DFT results

ferroelectric o-phase (Pca21) Hf0.5Zr0.5O2 (001) layer between two grounded Ti-terminated TiN (111) contacts, 8 cation planes thick, ordered alloy, rock-salt TiN strained to fit the film, abrupt single-domain model, polarization counted from cubic fluorite, with 1 O removed for each outermost cation at its top interface / TASK on r2SCAN+rVV10 geometries (remark: not checked against measurements; a band edge is near the Fermi level in r2SCAN+rVV10, so carriers may spill into the film; electrons in the film probably pin an interface's barrier; such voltages were far off in lab checks, mostly with the wrong sign) / built-in voltage (top electron barrier minus bottom, at zero displacement field) -0.13 V